a-InGaZnO4 surface at a coverage of 6.9 OH/nm², band of the bend of OH bonded to two Zn (mixed with the bend of OH bonded to Ga; the higher in wavenumber of 2 such; one mode per cell) at the reacting site before the step O-H* + O-AlMe2* → (O)2AlMe* + CH4 (earlier: AlMe3 monomer binds at O-H and loses Me as CH4), in-plane cell area of 1.2 nm² by r2SCAN+rVV10 (remark: such values missed their lab check in r2SCAN+rVV10; one small patch, and a learned potential made the glass; noisy force constants) -> harmonic frequency ω 868 1/cm, harmonic wavenumber after deuteration (H → D) 655 1/cm
Si(100)-(2×1), with one H on each dimer atom, band of the N-C stretch of CH2 bonded to C and N (mixed with the rock of CH3 bonded to C; the higher in wavenumber of 2 such; one mode per cell) at the reacting site after the step Si-H* + Hf(NEt2)4 → Si-Hf(NEt2)3* + HNEt2, 1.2 nm² cell by DFT-PBEsol (remark: the product may have lower forms) -> harmonic frequency ω 1193 1/cm
Al(111) with no preadsorbed species, band of the Mo-C stretch of C bonded to Mo and O (one mode per cell) at the reacting site after the step Mo(CO)6 → Mo(CO)5* + CO*, in-plane cell area of 1.1 nm² by rev-vdW-DF2 (remark: such values missed their lab check in r2SCAN+rVV10; the product may have lower forms) -> harmonic frequency ω 402 1/cm
β-Si3N4(10-10) surface terminated with 4.5 NH2 and 4.5 NH per nm², band of the antisymmetric N-H stretch of weakly hydrogen-bonded NH2 bonded to Si (one mode per cell) at the reacting site after the step N-H* + HfCl4 → N-HfCl3* + HCl, in-plane cell area of 1.3 nm² by rev-vdW-DF2 (remark: such values missed their lab check in r2SCAN+rVV10; the product may have lower forms) -> harmonic frequency ω 3398 1/cm
α-cristobalite SiO2(101) slab bearing 4.9 single silanols (≡Si-OH) per square nanometer of surface, band of the O-H stretch of weakly hydrogen-bonded OH bonded to Si (the lower in wavenumber of 2 such; 2 modes per cell) at the reacting site before the step O-H* + HfI4 → O-HfI3* + HI, in-plane cell area of 1.6 nm² by r2SCAN+rVV10 (remark: such values missed their lab check in r2SCAN+rVV10) -> harmonic vibrational frequency (intensity-weighted average) 3697 1/cm, harmonic wavenumber after deuteration (H → D) 2693 1/cm
2H-WS2 (space group P63/mmc), Ta on W's site next to interstitial H, 2H polytype, at the measured lattice, charge 0, C2v symmetry, local vibrational mode: the 2nd highest of 4 by DFT-HSE06 -> harmonic frequency ω 1614 1/cm
4H-SiC (space group P63mc), C on Si's site next to vanadium (V, which isn't a vacancy) on Si's site, 4H polytype, charge -1, C1 symmetry, local vibrational mode: the 3rd highest of 5 found about its light atoms, mostly of atoms other than the defect's C, in a phonon gap by PBEsol at r2SCAN's lattice (remark: its lab check passed, but had no case like this; the defect has a further local mode, which wasn't calculated) -> harmonic vibrational frequency (96-site supercell, single k-point) 703 1/cm
bare Mo(110), band of the rock of CH3 bonded to Mo and Si (the 3rd highest in wavenumber of 3 such; one mode per cell) at the reacting site after the step SiMe3(NMe2) → SiMe3* + NMe2*, 1.1 nm² cell by r2SCAN+rVV10 (remark: such values missed their lab check in r2SCAN+rVV10; the product may have lower forms) -> harmonic frequency ω 708 1/cm, harmonic wavenumber after deuteration (H → D) 534 1/cm